First-principles data

Task: estimate the r²SCAN result for Li1 N1 Se2 Ta2 (space group R-3m).
Answer: E_f -1.0 eV/atom

Task: estimate the PBE result for Na3CrF6 (space group P21/c).
Answer: E_f -2.8 eV/atom

Task: estimate the r2SCAN+rVV10 result for Bi1 Cs1 P2 S6 (space group P-1).
Answer: E_f -0.6 eV/atom

Task: estimate the HSEsol result for Ba1 La2 Se4 (space group C2/m).
Answer: E_f -2.3 eV/atom

Q: What does r2SCAN+U give for B1 Cs2 Fe1 O4 (space group F-43m)?
A: The E_f is -2.0 eV/atom.

Task: estimate the PBE result for Cl5 Cs3 Ga1 I1 (space group F-43m).
Answer: E_f -1.6 eV/atom

Task: estimate the r²SCAN result for Ba1 Fe1 H8 (space group I4_1/amd) (non-spin-polarized).
Answer: E_f -0.2 eV/atom

Q: What does r²SCAN give for O8 Sr1 Ta2 Th1 (space group P2)?
A: The E_f is -3.5 eV/atom.

Q: What does r²SCAN give for Al1 Be2 Na1 O4 (space group P-3m1)?
A: The E_f is -2.8 eV/atom.

Task: estimate the r²SCAN result for Ni3 Si2 Th2 (space group Cmcm).
Answer: E_f -0.8 eV/atom

Task: estimate the PBE result for As4 Mo5 (space group I4/m).
Answer: E_f -0.3 eV/atom

Q: What does r²SCAN give for KIr2SnSb (space group P4/nmm)?
A: The E_f is -0.2 eV/atom.